transition state of the gas-phase ligand exchange MoCp2Cl2 + Si2H6 → MoHCp2Cl + SiH3SiH2Cl, on the singlet surface; ωB97X-D3(BJ); unsigned imaginary frequency ν_i 249 1/cm; total Hirshfeld charge of the reactant 1 fragment 0.18 e
saddle point for the gas-phase SiH2Br2 + BH3 → SiH3Br + BH2Br ligand-exchange reaction, on the singlet surface; ωB97X-D3(BJ); unsigned imaginary frequency ν_i 183 1/cm; bond length d_Si–B of the additional bond between the two reacting species 2.28 Å; order of the additional silicon-boron bond between the two reacting species from Mayer analysis 0.30; total Hirshfeld charge of the reactant 1 fragment 0.12 e